First-principles data

[BEEF-vdW] ZrNi2Si (P63/mmc) (remark: doubtful: it includes the strain energy of another functional's geometry): formation energy = -0.70 eV/atom
[PBEsol] orthorhombic Ca2Co2BC (Imma): formation energy = -0.27 eV/atom
[r2SCAN] rhombohedral Zr5Se8 (R-3m): formation energy = -1.59 eV/atom
[LDA] Ti4CuGaN2 (P-6m2) (remark: doubtful: it includes the strain energy of another functional's geometry): formation energy = -1.33 eV/atom
[mBEEF] orthorhombic Cd3S2Te (Fdd2) (remark: doubtful: it includes the strain energy of another functional's geometry): formation energy = -0.66 eV/atom
[LDA] orthorhombic SnO2 (Pnma) (remark: doubtful: it includes the strain energy of another functional's geometry): formation energy = -1.94 eV/atom; vs experiment: SnO2 (rutile, P42/mnm): formation enthalpy -2.006 eV/atom
[HSE06] Cd2GeAs4 (Pnma) (remark: doubtful: it includes the strain energy of another functional's geometry): formation energy = -0.16 eV/atom
[r²SCAN+D3(BJ)-ATM] tetragonal Nb5Mo3 (P4/mmm) (remark: doubtful: it includes the strain energy of another functional's geometry): formation energy = -0.12 eV/atom
[HSE06] trigonal Cs2Br2Cl3F (P3m1): formation energy = -1.30 eV/atom
[PBEsol] triclinic In4AlBP4As2 (P1): formation energy = -0.16 eV/atom
[PBEsol] orthorhombic Ca2SnTe3 (Immm): formation energy = -1.18 eV/atom
[PET-OMat-S (machine-learned potential)] Fe3NiB2 (Fmm2): formation energy = -0.27 eV/atom
[PBEsol] orthorhombic Sr3Pd2As3 (Cmcm): formation energy = -0.99 eV/atom
[r2SCAN] orthorhombic Hf3Zr3In8 (Amm2): formation energy = -0.19 eV/atom
[mBEEF] monoclinic Hg4Zn6SeSTe8 (Cm) (remark: doubtful: it includes the strain energy of another functional's geometry): formation energy = -0.40 eV/atom
[r2SCAN] monoclinic KRb2Ag3O6 (P2/m): formation energy = -0.79 eV/atom